formula & symmetry & method & calculated smallest direct gap [eV] \\
\hline
Ga₂AlIn₃P₆ & #157 & HSE06@PBE & 1.763 \\